| crystal | symmetry | theory | remark | alloy formation enthalpy from the C2/m parent compounds Mg2CuF8 and Sr2CuF8 [meV atom⁻¹] |
|---|---|---|---|---|
| SrMgCuF8 | Cm | SevenNet-l3i5 (machine-learned potential) | doubtful: the cell and its end members may not have kept one structure | 36.03 |